crystal & method & d(Ti-N) for the reacting bond of reactant 1 [angstrom] & Mayer bond order of the reacting Ti-N bond in the first reactant & net charge on the Ti atom in reactant 1 by Hirshfeld partitioning [e] & Al–C interatomic distance for the bond undergoing reaction in the second reactant [angstrom] & Al-C Mayer BO (reacting bond, reactant 2) & Hirshfeld charge on Al in the second reactant [e] \\
\hline
gas-phase ligand exchange Ti(N(CH3)2)3Cp + Al(CH3)3 → Ti(N(CH3)2)2(CH3)Cp + Al(N(CH3)2)(CH3)2 & ωB97X-D3(BJ) & 1.91 & 1.00 & 0.44 & 1.96 & 1.05 & 0.59 \\